[ωB97M-V//ωB97X-D3(BJ)] Ge(NH2)3 + Cl⁺ dissociation channel of isolated GeCl(NH2)3⁺ (remark: not checked against measurements): D(0 K) = 8.22 eV